Calculated properties

| crystal | symmetry | system | functional | remark | result |
|---|---|---|---|---|---|
| rhombohedral perovskite LaAlO₃ | - | Taᵢ center | DD-RSH-CAM | a lower state may be missing; spin-orbit coupling matters here, and is left out; less sure for a partly filled d or f shell; r2SCAN misplaces the host's 4f levels; a charge may not be stable; the host's gap may be too wide; this method missed its lab check | transition level above valence band (+1/0) 5.69 eV; transition level below conduction band (+1/0) 0.73 eV; transition level above valence band (0/-1) 5.81 eV; transition level below conduction band (0/-1) 0.61 eV |
| reaction SiH₄* → SiH₃* + H* on Ni/Si-terminated NiSi(111) precovered with 1.9 (Cp) per nm² | - | surface cell area 1.54 nm² | harmonic transition-state theory on RPBE//rev-vdW-DF2 | the surface itself rearranges; any barrier to entering the layer is left out | log10 of the reaction probability per collision from the gas (300 °C, if the layer doesn't block it) -4.9 |
| fluorinated monoclinic HfO2(-111), with 18.3 F per nm², after adding 3.1 HF per nm² | - | one impact of a neutral 25 eV Ar atom, normal incidence, impact parameter 1.60 Å to F (2.5 Å below the top) and 0.76 Å to another F (3.6 Å below the top), slab at 0 K, depths below the host's highest atom, negative above it | r2SCAN molecular dynamics | the total energy wasn't well conserved; one trajectory, not a mean | kinetic energy of the slab (at 36.8 fs) 0.24 eV; kinetic energy of the slab (at 43 fs) 1.56 eV; kinetic energy of the slab (at 48.4 fs) 7.02 eV; kinetic energy of the slab (at 88.4 fs) 10.52 eV; kinetic energy of the slab (at 185.9 fs) 9.86 eV; kinetic energy of the slab (at 286.4 fs) 7.98 eV |
| ordered AlSb₀.₁₂₅As₀.₈₇₅ | F4̄3m, no. 216 | Fᵢ center, chemically ordered alloy | DD-RSH-CAM | - | distance from the F atom to its nearest neighbour, Al (charge +1) 1.73 Å; distance from the F atom to its nearest neighbour, Al (charge 0) 1.83 Å; distance from the F atom to its nearest neighbour, Al (charge -1) 2.03 Å |